Simulation summary

vdW-DF-cx gives Ca$_6$SO$_2$I$_6$ (space group P$\bar{3}$1m, No. 162) (remark: without LO-TO splitting) a top optical phonon of 319 cm-1.
SevenNet-0 (machine-learned potential) predicts that Ti3Pd3GeSi2 (space group Imm2) (remark: without LO-TO splitting) has a top optical phonon of 273 cm-1.
PET-MAD-S 1.6 (machine-learned potential) predicts that VMo2NbO8 (space group P2/m) (remark: without LO-TO splitting) has a top optical phonon of 697 cm-1.
PET-OMAD-S (machine-learned potential) gives In$_5$AlN$_3$P$_3$ (space group P3m1, No. 156) (remark: without LO-TO splitting) a top optical phonon of 671 cm-1.
MACE-MPA-0 (machine-learned potential) gives MnZnB (space group Cmmm, No. 65) (remark: without LO-TO splitting) a top optical phonon of 799 cm-1.
SevenNet-l3i5 (machine-learned potential) gives La$_5$AuS$_8$ (space group I$\bar{4}$, No. 82) (remark: without LO-TO splitting) a top optical phonon of 268 cm-1.
PBEsol predicts that BaAl$_2$HfO$_6$ (space group R32, No. 155) (remark: without LO-TO splitting) has a top optical phonon of 751 cm-1.
PBEsol gives NaScS$_2$ (space group R$\bar{3}$m, No. 166) (-3% [11$\bar{2}$0] uniaxial strain) (remark: without LO-TO splitting) a top optical phonon of 351 cm-1.
PET-OMat-S (machine-learned potential) predicts that Co$_2$Ag$_2$Cu$_3$ (space group I4mm, No. 107) (remark: without LO-TO splitting) has a top optical phonon of 245 cm-1.
MACE-MPA-0 (machine-learned potential) predicts that Nb$_8$Pd (space group Fmmm, No. 69) (remark: without LO-TO splitting) has a top optical phonon of 200 cm-1.
PET-OMat-S (machine-learned potential) gives WRuCoAl9 (space group R3) (remark: without LO-TO splitting) a top optical phonon of 422 cm-1.
HSE06 gives Ba2CoZnN (space group P4/mmm) (remark: without LO-TO splitting) a top optical phonon of 754 cm-1.